{"compound": "Zn5SSe2Te2", "space_group": "Cm", "system": "P substituting for Se (site 1 of 2), 1 in 6", "method": "DFT-HSE06", "calculated widest gap near the Fermi level [eV]": 1.957, "calculated gap between filled and empty levels [eV]": 0.000}